Calculations on Hf<sub>2</sub>PaNa<sub>3</sub>Te<sub>6</sub> [P-1, #2] with r2SCAN+rVV10 yield an avg. Bader charge (Na) of 0.85 e, an avg. Bader charge (Pa) of 1.74 e, an avg. Bader charge (Hf) of 1.63 e and an avg. Bader charge (Te) of -1.26 e.
Calculations on IrHf<sub>3</sub>Sr<sub>4</sub>O<sub>12</sub> [P-1, #2] with DFT-r2SCAN yield an avg. Bader charge (Sr) of 1.62 e, an avg. Bader charge (Hf) of 2.67 e, an avg. Bader charge (Ir) of 1.79 e and an avg. Bader charge (O) of -1.36 e.
Calculations on JBW zeolite silicon(IV) oxide with DFT-r2SCAN yield an avg. Bader charge (Si) of 3.38 e and an avg. Bader charge (O) of -1.69 e.
Calculations on CdMgO<sub>2</sub> [Cm, #8] with DFT-r2SCAN yield an avg. Bader charge (Mg) of 1.73 e, an avg. Bader charge (Cd) of 1.17 e and an avg. Bader charge (O) of -1.45 e.
With DFT-r2SCAN, we obtain for NbTiBa<sub>2</sub>S<sub>6</sub> [R-3m, #166] an avg. Bader charge (Ba) of 1.56 e, an avg. Bader charge (Ti) of 1.78 e, an avg. Bader charge (Nb) of 1.94 e and an avg. Bader charge (S) of -1.14 e.
With DFT-r2SCAN, we obtain for InMg<sub>2</sub>BaGe [I4mm, #107] an avg. Bader charge (Ba) of 1.22 e, an avg. Bader charge (Mg) of 1.39 e, an avg. Bader charge (In) of -1.82 e and an avg. Bader charge (Ge) of -2.18 e.
Calculations on Fe<sub>2</sub>As<sub>2</sub>O<sub>7</sub>·2H<sub>2</sub>O [P2<sub>1</sub>/c, #14] with r2SCAN+U yield an avg. Bader charge (Fe) of 1.55 e, an avg. Bader charge (H) of 0.63 e, an avg. Bader charge (As) of 2.82 e and an avg. Bader charge (O) of -1.25 e.
With r2SCAN+rVV10, we obtain for aluminum fluoride oxide [Pmmn, #59] an avg. Bader charge (Al) of 2.61 e, an avg. Bader charge (O) of -1.71 e and an avg. Bader charge (F) of -0.90 e.
Calculations on Ti<sub>6</sub>Ba<sub>2</sub>O<sub>11</sub>N<sub>2</sub> [Cm, #8] with DFT-r2SCAN yield an avg. Bader charge (Ba) of 1.64 e, an avg. Bader charge (Ti) of 2.25 e, an avg. Bader charge (O) of -1.25 e and an avg. Bader charge (N) of -1.50 e.
With DFT-r2SCAN, we obtain for Rh<sub>4</sub>CrMg<sub>3</sub> [P4/mmm, #123] an avg. Bader charge (Mg) of 1.58 e, an avg. Bader charge (Cr) of 0.95 e and an avg. Bader charge (Rh) of -1.43 e.
With r2SCAN+rVV10, we obtain for Cs2AgSbBr6 double perovskite [Fm-3m] an avg. Bader charge (Cs) of 0.87 e, an avg. Bader charge (Ag) of 0.55 e, an avg. Bader charge (Sb) of 1.39 e and an avg. Bader charge (Br) of -0.61 e.
Calculations on BiSnGaSr<sub>2</sub> [Pmmn, #59] with r2SCAN+rVV10 yield an avg. Bader charge (Sr) of 1.39 e, an avg. Bader charge (Ga) of -0.32 e, an avg. Bader charge (Sn) of -1.04 e and an avg. Bader charge (Bi) of -1.42 e.